DFT results

Crystal & Symmetry & Case & Theory & Ionization potential from the HSE06 hybrid functional [eV] & HSE06 electron affinity [eV] \\
\hline
tetragonal Mn$_{5}$Sr$_{5}$O$_{13}$ & P4/m & (110) facet & HSE06, as a correction to r2SCAN & 4.22 & 2.24 \\